Computed values

When the band of the Ge-H stretch of GeH2 bonded to two Si (the lower in wavenumber of 2 such; one mode per cell) at the reacting site before the step H* + H* → H2(g) (with one atom from each of two neighbouring top atoms that aren't dimerised (SiH-H and GeH-H); each site atom also has an outer H) on H-passivated Si(001)-2×1 (computational cell 2.4 nm² in area) is calculated with r2SCAN+rVV10, the d<sub>avg</sub> of the bonds involved in the stretching mode is 1.538 Å and the axial component of the bond's Cartesian interatomic force constant is 14.9 eV/Å².

When the band of the O-H stretch of OH bonded to Hf (one mode per cell) at the reacting site before the step OH* + aniline → NHPh* + H2O on hydroxylated monoclinic HfO2(-111), with 2.3 terminal OH and 2.3 bridging OH per nm² (1.3 nm² cell) is calculated with rev-vdW-DF2, the d<sub>avg</sub> of the bonds involved in the stretching mode is 0.972 Å.

When the band of the Si-O stretch of OH bonded to Si (mixed with the motion of the slab's own bonds; one mode per cell) at the reacting site after the step O-H* + SiMe3Cl → O-SiMe2Cl* + CH4 on amorphous SiO2 with 4.1 OH per nm² (1.5 nm² cell) is calculated with DFT-PBEsol (remark: one small patch, and a learned potential made the glass; the product may have lower forms), the d<sub>avg</sub> of the bonds involved in the stretching mode is 1.638 Å.

When the band of the C-H stretch of CH3 bonded to three Ru (one mode per cell) at the reacting site before the step Me* + H* → CH4 (earlier: CH4 dissociates at a bond to H) on bare Ru(0001) surface (computational cell 1.0 nm² in area) is calculated with r2SCAN+rVV10, the d<sub>avg</sub> of the bonds involved in the stretching mode is 1.106 Å and the axial component of the bond's Cartesian interatomic force constant is 27.0 eV/Å².

When the band of the N-H stretch of hydrogen-bonded NH2 bonded to two Si (the lower in wavenumber of 2 such; one mode per cell) at the reacting site before the step N-MoF5* + NH3 → N-MoF4(NH2)* + HF (earlier: MoF6 binds at N-H and loses F as HF; one surface proton had also moved) on β-Si3N4(0001) with 6.0 NH2 and 6.0 NH per nm² (1.5 nm² cell) is calculated with rev-vdW-DF2, the d<sub>avg</sub> of the bonds involved in the stretching mode is 1.062 Å.

We ran DFT-PBEsol on the band of the Hf-O stretch of O bonded to two Al and Hf (mixed with the skeletal bend at Al bonded to six O; Al-O stretch of O bonded to two Al and Hf; one mode per cell) at the reacting site after the step O-H* + HfI4 → O-HfI3* + HI on hydroxylated α-Al<sub>2</sub>O<sub>3</sub>(0001) with a bridging OH density of 15.3 nm⁻² (computational cell 1.4 nm² in area) (remark: the product may have lower forms) and found that its d<sub>avg</sub> of the bonds involved in the stretching mode is 1.951 Å.

We ran r2SCAN+rVV10 on the band of the O-H stretch of hydrogen-bonded OH2 bonded to Al (the 6th highest in wavenumber of 6 such; one mode per cell) on AlN(0001), with OH on three in four of the top Al atoms and H2O on the rest (1.0 nm² cell) (remark: the slab has an unscreened polarization field) and found that its d<sub>avg</sub> of the bonds involved in the stretching mode is 1.032 Å and its HB length (H...O) is 1.59 Å.